Within PET-OMat-S (machine-learned potential), NiRu5 (space group P-6m2) (+3.6% axial strain along [1-100] at fixed cross-section) is found to have an elastic strain energy of 24.23 meV atom⁻¹ and a uniaxial normal stress (compression negative) of 15.40 GPa.

AgC2N3 (silver(I) dicyanamide) (space group Pnma) (+2% biaxial (001) strain at constant perpendicular cell length) was studied in DFT (PBEsol), where its elastic strain energy equals 0.623 meV atom⁻¹ and its mean in-plane stress (negative in compression) equals 0.255 GPa.

CGe2Si4Sn (space group Pm) (+2% biaxial (001) strain at constant perpendicular cell length) was studied in PET-OMAD-S (machine-learned potential), where its elastic strain energy equals 8.827 meV atom⁻¹ and its mean in-plane stress (negative in compression) equals 3.534 GPa.

Within HSE03, Au2MgMnN2Ni4 (space group I4/mmm) (ε_biax = -2% in the (100) plane) (remark: not the ground state; doubtful) is found to have an elastic strain energy of 8.823 meV atom⁻¹ and a mean in-plane stress (negative in compression) of -5.930 GPa.